DFT results

| crystal | symmetry | system | theory | remark | result |
|---|---|---|---|---|---|
| ordered Na0.5Li0.5GaTe2 | P-42c | - | PW91 | doubtful: it includes the strain energy of another functional's geometry | ΔE relative to the I-4 configuration 16.95 meV/atom |
| AuInS2 | P3m1 | - | PBE+D3(BJ) | - | electronic DOS in a window of about ±0.2 eV centered on the Fermi energy 0.181 states/eV per atom; mean Fermi speed 3.905 10⁵ m/s |
| CoCu | P-6m2 | - | GGA-PBE | - | electronic DOS in a window of about ±0.2 eV centered on the Fermi energy 0.882 states/eV per atom; mean Fermi speed 3.490 10⁵ m/s; spin polarisation of the electronic states near the Fermi level -63.07 %; maximum site-projected spin moment 1.681 μ_B |
| Ti2Fe4SnC | P4/mmm | -2.4% biaxial strain in the (100) plane | DFT-LDA | - | lattice parameter c 5.597 Å; density ρ 8.613 g/cm³; average nearest-neighbor distance ⟨dNN⟩ 2.338 Å; shortest Fe–neighbor distance in the first coordination shell 2.292 Å; maximum first-shell Fe–neighbour separation r_max 2.785 Å; strain perpendicular to the (100) plane 2.441 % |